Calculated properties

Compound  Symmetry  Theory  Remark  Electron mass in the heaviest direction [mₑ]  Hole mass in the heaviest direction [mₑ]
CaMg2Mn2(CN2)5  P-1, #2  r²SCAN+rVV10  or more  50  50
Tl4Sr8AlNb10ReO40  P4/m, #83  r2SCAN  or more  50  50
Cs3AuI2  Amm2  r²SCAN+rVV10  or more  50  50